DFT results

With B2GP-PLYP-D3(BJ)//ωB97X-D3(BJ), we obtain for the gas-phase dissociative ionization e⁻ + GeH(vinyl) → Ge(vinyl) + H⁺ + 2 e⁻ (remark: not checked against measurements) a reaction threshold energy from thermochemistry at 0 K of 16.45 eV. With ωB97M-V//ωB97X-D3(BJ), we obtain for the gas-phase dissociative electron attachment e⁻ + LiCp → Li + Cp⁻ (remark: not checked against measurements) a reaction threshold energy from thermochemistry at 0 K of 1.92 eV. With ωB97M-V//ωB97X-D3(BJ), we obtain for the gas-phase dissociative electron attachment e⁻ + Si(OMe)3(OAc) → Si(OMe)2(OAc) + OCH3⁻ (remark: not checked against measurements) a reaction threshold energy from thermochemistry at 0 K of 3.51 eV. Calculations on the gas-phase dissociative electron attachment e⁻ + MoBr2 → MoBr + Br⁻ with B2GP-PLYP-D3(BJ)//ωB97X-D3(BJ) (remark: not checked against measurements) yield a reaction threshold energy from thermochemistry at 0 K of 0.12 eV. With ωB97M-V//ωB97X-D3(BJ), we obtain for dissociative electron capture by AgO to give Ag + O⁻ in the gas phase (remark: not checked against measurements) a reaction threshold energy from thermochemistry at 0 K of 0.63 eV. With PBE0-D3(BJ)//ωB97X-D3(BJ), we obtain for the electron-induced dipolar dissociation of gaseous NbO2(OH) into NbO2⁺ and OH⁻ (remark: not checked against measurements) a reaction threshold energy from thermochemistry at 0 K of 11.13 eV. Calculations on the dissociation of an isolated IrF2Cl molecule into IrFCl and F⁻ upon capture of a free electron with B2GP-PLYP-D3(BJ)//ωB97X-D3(BJ) (remark: not checked against measurements) yield a reaction threshold energy from thermochemistry at 0 K of -0.08 eV. Calculations on the gas-phase dissociative electron attachment e⁻ + PtMe → Pt⁻ + CH3 with ωB97M-V//ωB97X-D3(BJ) (remark: not checked against measurements; unsure, as CCSD(T) disagrees) yield a reaction threshold energy from thermochemistry at 0 K of 1.20 eV. With PBE0-D3(BJ)//ωB97X-D3(BJ), we obtain for the gas-phase dissociative ionization e⁻ + BMe(NH2) → BMe + NH2⁺ + 2 e⁻ (remark: not checked against measurements) a reaction threshold energy from thermochemistry at 0 K of 15.91 eV. Calculations on the gas-phase dissociative ionization e⁻ + YCl2(NHMe) → YCl2 + NHMe⁺ (rearranged) + 2 e⁻ with B2GP-PLYP-D3(BJ)//ωB97X-D3(BJ) (remark: not checked against measurements) yield a reaction threshold energy from thermochemistry at 0 K of 9.93 eV. Calculations on dissociative electron attachment to gas-phase BCl2(OH) giving BCl(OH)⁻ (a weakly bound complex of fragments) + Cl with r²SCAN-D4//ωB97X-D3(BJ) (remark: not checked against measurements) yield a reaction threshold energy from thermochemistry at 0 K of 3.29 eV. Calculations on the gas-phase dissociative ionization e⁻ + AlF3(py) → AlF3⁺ + pyridine + 2 e⁻ (py: pyridine) with ωB97M-V//ωB97X-D3(BJ) (remark: not checked against measurements) yield a reaction threshold energy from thermochemistry at 0 K of 15.99 eV. Calculations on the gas-phase dissociative electron attachment e⁻ + RhCp(CO)(NMe3) → Rh(CO)(NMe3)⁻ + Cp with PBE0-D3(BJ)//ωB97X-D3(BJ) (remark: not checked against measurements) yield a reaction threshold energy from thermochemistry at 0 K of 2.21 eV. With PBE0-D3(BJ)//ωB97X-D3(BJ), we obtain for the gas-phase electron-impact dissociative ionization RuF(CO) + e⁻ → F⁺ + Ru(CO) + 2e⁻ (remark: not checked against measurements) a reaction threshold energy from thermochemistry at 0 K of 21.69 eV. With ωB97M-V//ωB97X-D3(BJ), we obtain for the electron-induced heterolytic cleavage NbF2Cl2 → NbF2Cl⁺ + Cl⁻ in the gas phase (remark: not checked against measurements) a reaction threshold energy from thermochemistry at 0 K of 8.85 eV. Calculations on e + BiF → Bi+ + F- + e (ion-pair production, gas phase) with r²SCAN-D4//ωB97X-D3(BJ) (remark: not checked against measurements; an atom's spin-orbit lowering may be too small) yield a reaction threshold energy from thermochemistry at 0 K of 8.18 eV.